Q: What does GGA-PBEsol give for (Y, F) co-substituted perovskite SrHfO3 (1 Y on Hf sites and 1 F on O sites per 8 formula units) (most stable configuration found, fully relaxed, P1 symmetry, pseudocubic a ≤ b ≤ c, clamped single-domain values at 0 K) (remark: not checked against measurements)?
A: The effective k value along a over ±1 MV/cm is 32.4, the field-induced polarization along a at 1 MV/cm (stiffer sense) is 2.77 μC cm⁻², the energy stored per unit volume at 1 MV/cm along a, in the less easily polarised sense is 1.38 J/cm³, the electric-field-induced polarisation at 1 MV/cm along the softer of the ±a directions is 2.78 μC cm⁻² and the energy storage density (ESD) at 1 MV/cm in the softer of the ±a directions is 1.39 J/cm³.

Q: What does B2GP-PLYP-D3(BJ)//ωB97X-D3(BJ) give for the gas-phase ion-pair formation e⁻ + InBr3(OMe2) → InBr2(OMe2)⁺ + Br⁻ + e⁻ (remark: not checked against measurements)?
A: The thermodynamic threshold (T = 0 K) is 6.91 eV.

Task: estimate the GGA-PBEsol result for F interstitial at the coincidence-site-lattice interface between RuAl(110) and Si-terminated 3C-SiC(111) (1 solute per 1.64 nm², 13:20 surface unit cell match, twist angle 16.1°, SiC strain 0.8% and -1.3%) (remark: the same calculation in r2SCAN missed its lab check; an idealized interface, with no sites tried inside the SiC).
Answer: Rice-Wang change in work of separation per solute atom, solute on the RuAl fracture surface (negative if embrittling) -1.44 eV

Task: estimate the ωB97M-V//ωB97X-D3(BJ) result for gaseous SiMeF2 (name: difluoro(methyl)silicon).
Answer: adiabatic electron affinity 1.71 eV

Task: estimate the CCSD(T)//ωB97X-D3(BJ) result for the gas-phase dissociative ionization e⁻ + SiH3OO → SiH3O + O⁺ + 2 e⁻ (parent molecule: silylperoxyl radical) (remark: not checked against measurements).
Answer: thermodynamic threshold (T = 0 K) 16.09 eV

Q: What does r2SCAN+rVV10 give for a single NbOBr2 sheet adopting the NbOI2 crystal structure (at +4% strain along the halogen-bridged axis with the other axis held, in a form with the cell's two metals shifted opposite ways, on the polar form's lattice) (remark: not checked against measurements)?
A: The relative energy vs. the polar state is 5.07 meV per 8-atom cell.

Q: What does rev-vdW-DF2 give for the reaction Mo(NH2)F* → MoF* + NH2* on Mo/N-terminated β-Mo2N(001) (remark: this method puts whole depositions too far uphill)?
A: The reaction energy for separately adsorbed reactants and products is 0.51 eV.

Q: What does transition-state theory on r2SCAN+rVV10 give for tricarbonyl(1,3-cyclohexadiene)ruthenium adsorbed on pristine Cu(111) (0.88 nm² supercell) (remark: a lower, reacted state exists)?
A: The Arrhenius activation energy for molecular desorption (250 °C) is 1.11 eV, the log10(A_des / s⁻¹) for molecular desorption at 250 °C is 18.4, the log10[k_des,mol (s⁻¹)] at 150 °C is 5.2, the log10[k_des,mol (s⁻¹)] at 250 °C is 7.7, the log10[k_des,mol (s⁻¹)] at 350 °C is 9.4 and the log10[k_des,mol (s⁻¹)] at 450 °C is 10.6.

Q: What does B2GP-PLYP-D3(BJ)//ωB97X-D3(BJ) give for gaseous GaFI (name: fluoroiodogallium) (remark: not checked against measurements; probably a little low, as the bonds to iodine come out too short)?
A: The E(neutral) − E(anion) with both at the neutral equilibrium geometry is 2.38 eV and the anion vertical detachment energy is 3.35 eV.

Task: estimate the r2SCAN+rVV10//rev-vdW-DF2 result for the reaction acac* + CH3OH* → Hacac* + CH3O* on Co(0001) (Hacac: acetylacetone (enol), acac: acetylacetonate) (remark: not checked against measurements).
Answer: reaction energy for separately adsorbed reactants and products -0.07 eV

Q: What does r2SCAN + T-matrix and Boltzmann transport give for a substitutional gallium atom (GaSi) in Si (elemental silicon) (defect charge -1, carrier-phonon scattering not included) (remark: this method missed its lab check on dopants that give free carriers)?
A: The lattice thermal conductivity at 300 K for a defect concentration of 1 × 10¹⁷ cm⁻³ is 165 W m⁻¹ K⁻¹, the lattice thermal conductivity at 300 K for a defect concentration of 1 × 10¹⁸ cm⁻³ is 162 W m⁻¹ K⁻¹, the phonon thermal conductivity at 300 K and a defect density of 1 × 10¹⁹ cm⁻³ is 145 W m⁻¹ K⁻¹, the lattice contribution to the thermal conductivity at 300 K with 1 × 10²⁰ defects per cm³ is 96.8 W m⁻¹ K⁻¹ and the lattice part of the thermal conductivity at 300 K with 1 × 10²¹ defects per cm³ is 42.1 W m⁻¹ K⁻¹.

Task: estimate the rev-vdW-DF2 result for the elementary step C2H5* + * → CH3* + CH2* on Ru(10-15) (remark: this method missed its lab check).
Answer: energy barrier for the surface reaction from the adsorbed initial state 1.01 eV